ωB97X-D3(BJ) run on gas-phase ligand exchange Ir(hfac)(CO)2 + SiH3N(CH3)2 → Ir(N(CH3)2)(CO)2 + SiH3OC(CF3)(CHC(CF3)(O)), hfac: hexafluoroacetylacetonate finished: Ir-O distance (reacting bond in the first reactant) = 2.05 Å, Ir-O Mayer bond order (reacting bond in the first reactant) = 0.88, Hirshfeld charge on the Ir in the first reactant = 0.10 e, Si-N distance (reacting bond in the second reactant) = 1.72 Å, Si-N Mayer bond order (reacting bond in the second reactant) = 1.11, Hirshfeld charge on the Si in the second reactant = 0.34 e